1. Ag2CuSbSe4 (Fmm2): DFT-LDA density of states within about 0.4 eV of the Fermi energy 0.420 states/eV per atom
2. Mg8Ag6AlGa (I4/mmm): TM density of states within about 0.4 eV of the Fermi energy 0.300 states/eV per atom
3. NbMo2O6 (P42/mnm): DFT (PBEsol) density of states within about 0.4 eV of the Fermi energy 0.405 states/eV per atom
4. V2Ru4ZnSi (P4/nmm): SG4 density of states within about 0.4 eV of the Fermi energy 0.340 states/eV per atom